We ran r2SCAN on InAl5P4As2 (P3m1) and found that its atomic volume is 22.1 Å^3/atom.

We ran r2SCAN on TaLi3Se2Te2 (Cmm2) (+1.5% uniaxial strain along [010]) and found that its longest Li bond length in the first coordination shell is 3.290 Å and its avg. transverse strain εT is -0.405 %.